AlSc3N4 [No. 6], -3% (010) biaxial strain / HSE / calculated smallest direct gap: 2.619 eV
MgCaNH [No. 74] / GGA-PBE / energy relative to the I-4m2 order: -98.82 meV/atom